DFT results

Cr10 O15 Sr1 in Cmce / hybrid DFT (HSE06) / largest absolute integrated magnetization in any Cr atomic sphere 2.79 μB
Br8 Ga2 V1 in C2/m / hybrid DFT (HSE06) / largest absolute integrated magnetization in any V atomic sphere 2.58 μB
Br3 Cr1 Cs1 in C2/c / hybrid DFT (HSE06) / largest absolute integrated magnetization in any Cr atomic sphere 3.55 μB
Cr1 Fe1 Mg30 O32 in Pmmm / hybrid DFT (HSE06) / largest absolute integrated magnetization in any Fe atomic sphere 3.43 μB / largest absolute integrated magnetization in any Cr atomic sphere 3.15 μB
Ag4 F10 Te1 in I4/m / hybrid DFT (HSE06) / largest absolute integrated magnetization in any Ag atomic sphere 0.34 μB / largest absolute integrated magnetization in any F atomic sphere 0.19 μB
Ba1 Br6 Ce1 Li1 in P-31c / hybrid DFT (HSE06) / largest absolute integrated magnetization in any Ce atomic sphere 0.99 μB
(NH4)2CuF4·2H2O in C2/c / hybrid DFT (HSE06) / largest absolute integrated magnetization in any Cu atomic sphere 0.81 μB
Cl9 Cs3 Mn2 Tl1 in P-3m1 / hybrid DFT (HSE06) / largest absolute integrated magnetization in any Mn atomic sphere 4.40 μB / largest absolute integrated magnetization in any Tl atomic sphere 0.24 μB
Mg1 O4 Ti2 in P2_1 / hybrid DFT (HSE06) / largest absolute integrated magnetization in any Ti atomic sphere 0.66 μB
Cu7 O12 Y1 in Im-3 / hybrid DFT (HSE06) / largest absolute integrated magnetization in any Cu atomic sphere 1.05 μB
xanthiosite (Ni3(AsO4)2) in P21/c / hybrid DFT (HSE06) / largest absolute integrated magnetization in any Ni atomic sphere 1.72 μB
Br6 Ce1 Na3 in R3 / hybrid DFT (HSE06) / largest absolute integrated magnetization in any Ce atomic sphere 0.99 μB